According to r2SCAN, ScRh$_{2}$B$_{2}$ (space group I4/mmm) has a mean atomic volume of 11.9 Å^3/atom.